Computed values

Formula & System & Functional & Remark & Result \\
\hline
amorphous SiO$_{2}$ terminated by -OSi(CH₃)₃ at 2.1 nm⁻² and -OH at 2.1 nm⁻² & etch step (*O)3Si(OH) + HF(g) + H2O(g) → (*O)2SiF(OH) + *OH + H2O(g) (HF breaking the Si-O back bond, with H2O as the proton's relay), at the Si that starts bonded to O at 1.60, O at 1.61, O at 1.62 and O at 1.65 Å, whose 1.61 Å bond breaks, 1.45 nm² cell & r2SCAN+rVV10 & not checked against measurements; a better way to the gas may need less; one patch of a glass that a learned potential made; one site of one small amorphous model; the product is barely a minimum & desorption energy E$_{des}$ of the volatile product 0.45 eV \\
RuAl(110), terrace coverage 1.0 Br/nm² & etch step *RuBr + *Br → RuBr2(g) (the Ru is an adatom, and takes Br from the terrace), 1.00 nm² cell & r2SCAN+rVV10 & not checked against measurements; its electronic state is in doubt; r2SCAN+rVV10's magnetism here may be an artefact; the open-shell product is less sure & desorption energy of the volatile product 4.82 eV \\
fully Si–OH terminated 4H-SiC(0001) surface & reaction O-H* + Ti(NMe2)4 → O-Ti(NMe2)3* + HNMe2 (first ligand exchange), 0.98 nm² cell & r2SCAN+rVV10 & not checked against measurements; includes a rearrangement after desorption; on the hexagonally stacked one of this polytype's two terraces & desorption energy of the gas-phase product -0.22 eV \\
amorphous Si3N4 with 4.3 NH2 and 4.3 NH per nm² & etch step (*N)2SiF2 + HF(g) + HF(g) → (*N)SiF3 + *NH + HF(g) (HF breaking the Si-N back bond, with a second HF as the proton's relay; once the site has reacted with 1 HF), at the Si that starts bonded to F at 1.59, F at 1.61, N at 1.73 and N at 1.75 Å, whose 1.73 Å bond breaks, 1.16 nm² cell & HSE06-D3(BJ)//r2SCAN+rVV10 with a ωB97M-V cluster correction & not checked against measurements; a better way to the gas may need less; its edge-sharing tetrahedra may be unusually reactive; one patch of a glass that a learned potential made; one site of one small amorphous model; the surface is metastable, as it has a lower form & desorption energy E$_{des}$ of the volatile product 0.73 eV \\
amorphous Al2O3 with 7.2 OH per nm² & etch step *Al + *OH + HF(g) → *Al-F + H2O(g) (HF turning OH into H2O), 1.11 nm² cell & RPBE//r2SCAN+rVV10 & not checked against measurements; a better way to the gas may need less; one patch of a glass that a learned potential made; other bonds change too; the surface is metastable, as it has a lower form & desorption energy of the volatile product 0.52 eV \\
Si(100) 2×1 with both atoms of every dimer bearing one F & etch step (*Si)SiF3 + Cl(g) → *Si• + SiClF3(g) (Cl• breaking the last Si-Si back bond; once the site has reacted with 2 F2), 1.18 nm² cell & HSE06-D3(BJ)//r2SCAN+rVV10 with a CCSD(T) cluster correction & not checked against measurements; its electronic state is in doubt & desorption energy of the volatile product 0.41 eV \\
Ge(100)-(2×1), with one H on each dimer atom & reaction Ge-H* + SiH(NMe2)3 → Ge-SiH(NMe2)2* + HNMe2 (ligand exchange on a hydrogen-ended surface), 1.28 nm² cell & ωB97M-V//r2SCAN+rVV10 & not checked against measurements; includes a rearrangement after desorption & desorption energy of the gas-phase product -0.09 eV \\